PBEsol+DMFT predicts that Y3PdZn2 in P4/mmm has a max. long-lived d moment (PM state) of 0.013 μ_B, a largest instantaneous d-electron local moment of 0.742 μ_B and a quasiparticle mass renormalisation of 1.001.